crystal	case	theory	remark	result
SiCl3OH(ads) → SiCl2OH(ads) + Cl(ads) on Mo3Si(110) (Si termination, O precoverage 11.8 nm⁻²)	supercell area of 1.35 nm²	rev-vdW-DF2	this method missed its lab check on clean surfaces' barriers; the layer has a lower arrangement that the search missed; the surface itself rearranges	TS energy vs. gas-phase reactant 0.32 eV
the reaction CH3OH* → CH2OH* + H* on Ru(0001) precovered with 1.9 (MeCp) per nm²	1.59 nm² cell	optB88-vdW//rev-vdW-DF2	the same calculation in rev-vdW-DF2 missed its lab check on clean surfaces' barriers; any barrier to entering the layer is left out	TS energy vs. gas-phase reactant 0.11 eV
Si2Cl6* → SiCl2SiCl3* + Cl* on Co/Si-terminated CoSi(100) with 3.4 preadsorbed PF3 per nm²	supercell area of 1.17 nm²	RPBE//rev-vdW-DF2	-	TS energy vs. gas-phase reactant 1.30 eV; coverage-induced shift of the transition-state energy from its clean-surface value, both relative to the gas phase 1.06 eV
the reaction Ir(cod)(Cp)* → Ir(cod)* + (Cp)* on Ir(211) precovered with 7.7 NH per nm²	1.82 nm² cell, cod: 1,5-cyclooctadiene	optB88-vdW//rev-vdW-DF2	the same calculation in rev-vdW-DF2 missed its lab check on clean surfaces' barriers; a lower path may have been missed; DFT didn't follow the whole path	TS energy vs. gas-phase reactant 0.67 eV
HCOOH* → HCO* + OH* on CO/Mo(321) (CO precoverage = 9.0 nm⁻²)	supercell area of 1.11 nm²	optB88-vdW//rev-vdW-DF2	the same calculation in rev-vdW-DF2 missed its lab check on clean surfaces' barriers; the layer has a lower arrangement that the search missed; the barrier may be too high, as the path starts above the reactants' lowest state; the layer rearranges into a higher form than its reference, and a lower one may exist; the search may have missed a lower arrangement of the layer; any barrier to entering the layer is left out	TS energy vs. gas-phase reactant -1.00 eV
reaction Cu(hfac)(cod)* → Cu(cod)* + hfac* on Al-terminated θ-CuAl2(001) precovered with 13.7 H per nm²	1.83 nm² cell, cod: 1,5-cyclooctadiene, hfac: hexafluoroacetylacetonate	r2SCAN+rVV10//rev-vdW-DF2	the same calculation in rev-vdW-DF2 missed its lab check on clean surfaces' barriers; the barrier may be too high, as the path starts above the reactants' lowest state; the saddle has no imaginary mode on a rigid slab; the surface itself rearranges; the layer rearranges into a higher form than its reference, and a lower one may exist; may include a further rebuilding of the surface; any barrier to entering the layer is left out	TS energy vs. gas-phase reactant -2.74 eV
the reaction RhH(PF3)4* → Rh(PF3)4* + H* on Rh(111) precovered with 5.7 NH per nm²	1.57 nm² cell	r2SCAN+rVV10//rev-vdW-DF2	the same calculation in rev-vdW-DF2 missed its lab check on clean surfaces' barriers; any barrier to entering the layer is left out; the slab's lower magnetic state isn't used	TS energy vs. gas-phase reactant -1.96 eV
reaction SiH3N(CH3)2* → N(CH3)2* + SiH3* on Si-terminated TaSi2(10-12) precovered with 3.9 N(CH3)2 per nm²	supercell area of 1.53 nm²	RPBE//rev-vdW-DF2	the barrier may be far too high, as the path may not begin at the reactant's lowest pose; the layer rearranges into a higher form than its reference, and a lower one may exist; a lower path, on which other bonds change too, may exist	TS energy vs. gas-phase reactant 2.32 eV
Si3H8* → SiH3SiH2* + SiH3* on silicon-terminated C54-TiSi2(111) with 3.7 preadsorbed N(CH3)2/nm²	supercell area of 1.36 nm²	rev-vdW-DF2	this method missed its lab check on clean surfaces' barriers; the layer rearranges into a higher form than its reference, and a lower one may exist; a lower path, on which other bonds change too, may exist; any barrier to entering the layer is left out	TS energy vs. gas-phase reactant 0.87 eV
elementary step Si2Cl6* → 2 SiCl3* on a NbSi2(10-12) slab with Si termination and 6.5 CH3/nm² precoverage	supercell area of 1.53 nm²	r2SCAN+rVV10//rev-vdW-DF2	the same calculation in rev-vdW-DF2 missed its lab check on clean surfaces' barriers; the surface itself rearranges; the layer rearranges into a higher form than its reference, and a lower one may exist; may include a further rebuilding of the surface; any barrier to entering the layer is left out; further bonds break past the saddle	TS energy vs. gas-phase reactant 1.65 eV
reaction Ni(dmap)2* → Ni(dmap)* + dmap* on Al/Ni-terminated NiAl(110) precovered with 4.9 C2H5 per nm²	1.64 nm² cell, dmap: 1-dimethylamino-2-propoxide	RPBE//rev-vdW-DF2	the layer rearranges into a higher form than its reference, and a lower one may exist; any barrier to entering the layer is left out; the saddle is mainly another motion than the bond's breaking; DFT didn't follow the whole path	TS energy vs. gas-phase reactant 2.73 eV